Formula & Case & Theory & Remark & Result \\
\hline
O-precovered Ru(0001) (0.25 ML, hcp sites, 2×2) & C atom (in C6H5S; bonded to H and 2 C, and to O of the surface) of reacted PhSH (split into C6H5S (on O and Ru) and H (on Ru)), adsorbed at an areal density of 0.99/nm² & r²SCAN ΔSCF on r²SCAN+rVV10 geometries & not checked against measurements; other products may be lower & core-level C 1s binding-energy shift (relative to C bonded to H and 2 C in gaseous PhSH, 1.39 and 1.40 Å from its heavy neighbours, after adding the adsorbate-free surface's work function) 0.54 eV; initial-state part of the C 1s shift (relative to C bonded to H and 2 C in gaseous PhSH, 1.39 and 1.40 Å from its heavy neighbours, after adding the adsorbate-free surface's work function) 2.48 eV; final-state (screening) part of the C 1s shift (relative to C bonded to H and 2 C in gaseous PhSH, 1.39 and 1.40 Å from its heavy neighbours, after adding the adsorbate-free surface's work function) -1.94 eV \\
α-cristobalite SiO₂(101) with 4.9 Q³ silanols/nm² & C atom (in C3H9Al; bonded to 3 H and Al; C-Al 2.03 Å) of the adsorbed product of the step O-SiMe3* + Al2Me6 → O-Al2Me5* + SiMe4 (earlier: SiMe3(NMe2) binds at O-H and loses NMe2 as HNMe2), adsorbed at an areal density of 0.61/nm² & PBEsol ΔSCF on r²SCAN+rVV10 geometries & not checked against measurements; the product may have lower forms & core-level C 1s binding-energy shift (relative to C bonded to 3 H and Al in gaseous Al2Me6) 0.40 eV \\
hydroxylated monoclinic HfO₂(1̄11) surface (2.3 terminal OH/nm², 2.3 bridging OH/nm²) & C atom (in C5H9O2; bonded to 3 H and C; one of 3 alike) of reacted tBuCOOH (split into C5H9O2 (on Hf) and H (on O)), adsorbed at an areal density of 0.76/nm² & HSE06 ΔSCF on r²SCAN+rVV10 geometries & not checked against measurements; other products may be lower & core-level C 1s binding-energy shift (relative to C bonded to 3 H and C in gaseous tBuCOOH) -0.41 eV \\
p(2×1)-O/Mo(110) (0.5 ML, threefold hollow) & C atom (in C2H5; bonded to 3 H and C) of reacted AlEt3 (split into C4H10Al (on O) and C2H5 (on Mo)), adsorbed at an areal density of 0.89/nm² & RPBE ΔSCF on r²SCAN+rVV10 geometries & not checked against measurements; other products may be lower & core-level C 1s binding-energy shift (relative to C bonded to 3 H and C in gaseous AlEt3, after adding the adsorbate-free surface's work function) -1.18 eV \\